Computed values

* C20H16Br4FeS8Se8 [P-1], +1% uniaxial strain along [010], other dimensions held: SOGGA DOS within ~0.4 eV of EF 0.128 states/eV per atom, spin polarisation near the Fermi level -43.53 %, largest single-site spin moment (m_max) 3.614 μB